First-principles data

Calculations on CePaN2Te (I4mm) with r2SCAN yield a 5p orbital population per Te atom (occupied states) of 4.5 and an occupied Te 5p band center relative to the valence band maximum of -3.14 eV.
With r2SCAN+rVV10 shifted to the HSE06 gap, we obtain for Tl10Hg3Cl16 (I4/m) a static index of refraction (electronic only) of 2.13, an electronic dielectric constant of 4.56, a refractive index at a wavelength of 589 nm of 2.23, a Δn (long-wavelength limit) of 0.012, an optical anisotropy Δn (589 nm) of 0.015 and an Abbe number of 15.
Calculations on PbGa2Br8 (C2/m, #12) with r2SCAN+rVV10 yield a calculated minimum vertical band gap in the presence of SOC of 3.28 eV.
Calculations on BaMnSn2Br8 (P-1, #2) with r2SCAN+U+rVV10 yield a 5p orbital population per Sn atom (occupied states) of 1.5, a 4p orbital population per Br atom (occupied states) of 5.5 and an occupied Br 4p band center relative to the valence band maximum of -1.94 eV.